Ca2Rh2Sb [No. 15] was studied in r2SCAN+rVV10, where its ρ equals 6.26 g/cm^3, its E_compound − E_competing phases equals 51 meV per atom, its cohesion energy equals 4.51 eV/atom and its Fermi-level density of states equals 0.25 per eV per atom.

Within r2SCAN, Mg15Si [No. 187] is found to have a ρ of 1.87 g/cm^3, an E_compound − E_competing phases of 68 meV per atom, a cohesion energy of 1.87 eV/atom and a Fermi-level density of states of 0.42 per eV per atom.

Tl2BeCl4 [No. 11] was studied in r2SCAN+rVV10, where its ρ equals 5.13 g/cm^3, its E_compound − E_competing phases equals -9 meV per atom and its cohesion energy equals 3.45 eV/atom.

Within r2SCAN, ScTi [No. 57] is found to have a ρ of 3.59 g/cm^3, an E_compound − E_competing phases of 46 meV per atom, a cohesion energy of 4.31 eV/atom and a Fermi-level density of states of 0.27 per eV per atom.

Within r2SCAN+rVV10, Tl2Te5 [No. 12] is found to have a ρ of 7.07 g/cm^3, an E_compound − E_competing phases of 11 meV per atom and a cohesion energy of 2.58 eV/atom.

Within r2SCAN, Ca2InPN4 [No. 31] is found to have a ρ of 4.09 g/cm^3, an E_compound − E_competing phases of 158 meV per atom and a cohesion energy of 4.50 eV/atom.

silicon dicarbodiimide (Si(CN2)2) [No. 224] was studied in r2SCAN, where its ρ equals 1.23 g/cm^3, its E_compound − E_competing phases equals 222 meV per atom and its cohesion energy equals 5.79 eV/atom.

BaMg2GaSi [I4mm] was studied in r2SCAN, where its ρ equals 3.80 g/cm^3, its E_compound − E_competing phases equals -7 meV per atom, its cohesion energy equals 3.00 eV/atom and its Fermi-level density of states equals 0.30 per eV per atom.

In12Ta(PF6)11F6 [No. 164] was studied in r2SCAN, where its ρ equals 3.72 g/cm^3, its E_compound − E_competing phases equals 37 meV per atom and its cohesion energy equals 4.09 eV/atom.

Within r2SCANh, Zn8NiTa15N32 [No. 5] is found to have a ρ of 9.47 g/cm^3 and an E_compound − E_competing phases of 93 meV per atom.

Within r2SCAN, FeV15Si8O56 [No. 146] is found to have a ρ of 3.00 g/cm^3, an E_compound − E_competing phases of 87 meV per atom and a cohesion energy of 5.89 eV/atom.

Ta2CrB2 [No. 127] was studied in r2SCAN, where its ρ equals 12.83 g/cm^3, its E_compound − E_competing phases equals -23 meV per atom, its cohesion energy equals 7.05 eV/atom and its Fermi-level density of states equals 0.27 per eV per atom.

Within r2SCAN, chalcopyrite cadmium germanium diarsenide [No. 122] is found to have a ρ of 5.51 g/cm^3 and a cohesion energy of 2.82 eV/atom. In experiments on it, the density is 5.6 g/cm³ (chalcopyrite, 298 K, crystalline).

Y5In3 [P63/mcm] was studied in r2SCAN, where its ρ equals 5.56 g/cm^3, its E_compound − E_competing phases equals 21 meV per atom, its cohesion energy equals 4.01 eV/atom and its Fermi-level density of states equals 1.19 per eV per atom.

Within r2SCAN+rVV10, Ca(SeH)I [No. 186] is found to have a ρ of 3.52 g/cm^3, an E_compound − E_competing phases of 40 meV per atom and a cohesion energy of 3.41 eV/atom.

Within r2SCAN, Ba2SrUO6 [No. 14] is found to have a ρ of 6.63 g/cm^3, an E_compound − E_competing phases of -31 meV per atom and a cohesion energy of 6.18 eV/atom.